Simulation summary

r²SCAN gives Ru impurity at the bcc Mo Σ9 (221)[1-10] symmetric tilt GB (1.12 solutes per nm² of boundary) (remark: this method missed its lab check) a ΔE_seg of the lowest-energy segregation site vs. the most stable bulk Mo site (negative = favourable) of -1.43 eV.